Calculated properties

compound	method	remark	interlayer mass-transport rate per path, exchange mechanism, downward, at 25 °C [s⁻¹]	interlayer mass-transport rate per path, exchange mechanism, downward, at 100 °C [s⁻¹]	interlayer mass-transport rate per path, exchange mechanism, downward, at 250 °C [s⁻¹]	interlayer mass-transport rate per path, exchange mechanism, downward, at 400 °C [s⁻¹]
one adsorbed Cu atom at an A-type step (square, {100}-like step face) on Cu(111)	transition-state theory on RPBE with r²SCAN+rVV10's prefactor	the same calculation in r2SCAN+rVV10 missed its lab check on barriers; the prefactor is assumed, and may be tenfold off	300000	7.1e+06	2.6e+08	1.9e+09
a single Cu adatom at a B step (with a triangular microfacet) of Rh(111)	transition-state theory on RPBE with PBEsol's prefactor	the same calculation in r2SCAN+rVV10 missed its lab check on barriers; the prefactor is assumed, and may be tenfold off	18	2900	990000	2.5e+07
isolated Ir adatom at an Si-alloyed B-type step edge on Ir(111) (Si in alternate edge sites)	transition-state theory on r²SCAN+rVV10	this method missed its lab check on barriers; the adatom is metastable, as it's lower once it enters or rearranges the surface; the program warned about an electronic state; the added element's arrangement is assumed; the prefactor is assumed, and may be tenfold off	3.9e+06	5.9e+07	1.3e+09	7.2e+09
isolated Mo adatom at an Ge-alloyed close-packed step edge on Mo(110) (Ge in alternate edge sites)	transition-state theory on r²SCAN+rVV10	this method missed its lab check on barriers; the adatom is metastable, as it's lower once it enters or rearranges the surface; a lower route may have been missed; the slab's magnetism may be an artefact; the added element's arrangement is assumed; the prefactor is assumed, and may be tenfold off	4800	260000	2.5e+07	3.1e+08